With r²SCAN, we obtain for a Zn atom (bonded to 3 O; to 4 O without the defect; 1.48 Å from the defect) at an O vacancy (charge 0; the missing O was bonded to 1 Ga and 2 Zn; nearest metals Ga at 1.4 Å, Zn at 1.5 Å, Zn at 2.1 Å, Zn at 3.1 Å and In at 3.5 Å) in amorphous In-Ga-Zn oxide (In:Ga:Zn = 2:1:3) (remark: such values missed their lab check; a learned potential made the glass; the sign means little, as η is near 1) a quadrupole coupling C_Q of ⁶⁷Zn of -17.6 MHz and a field-gradient asymmetry η of 0.94.